compound & symmetry & functional & energy of formation [eV/atom] \\
\hline
KB4CN3 & P63/mmc, hexagonal & r²SCAN & -1.00 \\
caesium thorate & C2/m, monoclinic & r2SCAN+rVV10 & -2.76 \\
lanthanum oxide nitrate & R32, rhombohedral & r²SCAN & -1.80 \\
ScAg2In & Fm-3m & r²SCAN & -0.34 \\
CsAl2SbTe2 & P42/mmc, tetragonal & HSE06+D3 & -0.66 \\
ZrCd & Cmcm & PBEsol & -0.09 \\
ScRh2Ga & Fm-3m, cubic & r²SCAN & -1.04 \\
MgTi4VC4N2 & P-3m1, trigonal & r²SCAN & -1.07 \\
Ta3Se7 & P-3, trigonal & r2SCAN+rVV10 & -0.82 \\
Cu2SnSeS2 & Cmc21, orthorhombic & r2SCAN+rVV10 & -0.39 \\
rock-salt yttrium monosulphide & - & r²SCAN & -2.26 \\
Ag2CdGeS4 & Pc, monoclinic & r²SCAN & -0.45 \\
ordered Sn0.5Ge8.5As & I-4, tetragonal & r2SCAN+rVV10 & 0.01 \\
Zr2GaSi2Sb & Cmcm, orthorhombic & r²SCAN & -0.60 \\
Dy4O5S & P-3m1, trigonal & r²SCAN & -3.71 \\
TlInCl2 & P213, cubic & r2SCAN+rVV10 & -1.10 \\